Task: estimate the LDA result for Ni4SiGe3 (No. 6) (shear strain of +2.4% between the [001] and [100] directions).
Answer: theoretical bandgap energy 0.0 eV